First-principles data

Within optB88-vdW//r2SCAN+rVV10, the reaction [C2H3O2]* + Hf(MeCp)2Me2 → Me* + [C2H3O2]Hf(MeCp)2Me* (Hf(MeCp)2Me2 = dimethylbis(methylcyclopentadienyl)hafnium) at a full inhibitor layer of acetic acid (bound by AcOH + OH* → C2H3O2* + H2O; 6.7 per nm²) on a-HfO2 slab with 6.7 surface OH per nm² (1.19 nm² cell) (remark: not checked against measurements; one patch of a glass that a learned potential made; other bonds change too) is found to have a ΔE_rxn (separated reactants → adsorbed products) of 0.64 eV. the reaction cyclo[CH2CH2CH2CH2CHCH]* → cyclo[CH2CH2CH2CHCHCH]* + H* on Si-terminated Mo5Si3(110) was studied in rev-vdW-DF2 (remark: not checked against measurements), where its reaction energy relative to isolated adsorbed species, without coadsorbate interactions equals 0.19 eV. Within optB88-vdW//r2SCAN+rVV10, the reaction MeSH → CH3S* + H* (by C-H scission; MeSH = methanethiol) on clean (110) facet of W (1.13 nm² cell) (remark: not checked against measurements) is found to have a ΔE_rxn (separated reactants → adsorbed products) of -1.84 eV. CHCHCHCC* → CHCHCH* + C2* on Si-terminated CoSi2(111) with 16.1 preadsorbed Si atoms/nm² (1.12 nm² cell) was studied in r2SCAN+rVV10//rev-vdW-DF2 (remark: not checked against measurements; the products may have a lower form, or attract), where its reaction energy relative to isolated adsorbed species, without coadsorbate interactions equals 1.44 eV. The reaction [C6H4N3]* + Ru(EtCp)2 → EtCp* + [C6H4N3]Ru(EtCp) (Ru(EtCp)2 = bis(ethylcyclopentadienyl)ruthenium) at a full inhibitor layer of benzotriazole (bound by benzotriazole + OH* → C6H4N3* + H2O; 2.1 per nm²), less one molecule per cell, on a-SiO2 slab with 4.1 surface OH per nm² (1.45 nm² cell) was studied in HSE06-D3(BJ)//r2SCAN+rVV10 (remark: not checked against measurements; one patch of a glass that a learned potential made; the reference layer relaxed to a lower form; the separated products may be too high; the slab has a lower form), where its reaction energy including product desorption, relative to the separated reactants equals 2.77 eV. COOH(a) → CO(a) + OH(a) on the molybdenum (111) surface was studied in RPBE//rev-vdW-DF2 (remark: not checked against measurements), where its reaction energy relative to isolated adsorbed species, without coadsorbate interactions equals -0.93 eV. Within r2SCAN+rVV10, the reaction H* + H* → H2(g) (recombinative desorption) at the two atoms of one dimer (Si-H and Sn-H) on H-covered Si(001)-2×1 (2.36 nm² cell) (remark: not checked against measurements; the surface rearranged as it relaxed) is found to have a reaction energy with products at infinite separation of 1.50 eV, a reaction energy with products still adsorbed of 1.43 eV and an E_des of the gaseous product of 0.06 eV. the reaction Si(CH3)(OCH(CH2N(CH3)2)(CH3))* → dmap* + SiCH3* on Ni(111) (dmap: 1-dimethylamino-2-propoxide) was studied in optB88-vdW//rev-vdW-DF2 (remark: not checked against measurements), where its reaction energy relative to isolated adsorbed species, without coadsorbate interactions equals 0.17 eV. the reaction Rh(CH2CHCHCH2)(Cp)* + O* → Rh(cyclo[CCHCHCHCH])(CH2CHCHCH2)* + OH* on Rh(111) was studied in optB88-vdW//rev-vdW-DF2 (remark: this method puts whole depositions too far uphill), where its reaction energy relative to isolated adsorbed species, without coadsorbate interactions equals -0.51 eV. Within rev-vdW-DF2, the reaction C2H6* → C2H5* + H* on Ru(0001) (remark: not checked against measurements) is found to have a reaction energy relative to isolated adsorbed species, without coadsorbate interactions of -0.32 eV. Within RPBE//rev-vdW-DF2, bromine transfer from adsorbed SiBr2N(CH3)2 to the Si-terminated (10-11) surface of hexagonal MoSi2 to form adsorbed SiBrN(CH3)2 (remark: not checked against measurements; the surface itself rearranges) is found to have a reaction energy relative to isolated adsorbed species, without coadsorbate interactions of -0.63 eV. The reaction CH3* + H* → CH2* + H2(g) (elimination from an adsorbed fragment; the group's H leaves with the other site's H, and its C atom bonds to that site) at an atom of a step's edge and a top atom bonded to it (Si-CH3 and C-H) on stepped (000-1) surface of 4H-SiC (bilayer step height), all other surface sites capped by H (2.62 nm² cell) was studied in ωB97M-V//r2SCAN+rVV10 (remark: not checked against measurements), where its reaction energy with products at infinite separation equals 3.38 eV, its reaction energy with products still adsorbed equals 3.30 eV and its E_des of the gaseous product equals 0.08 eV.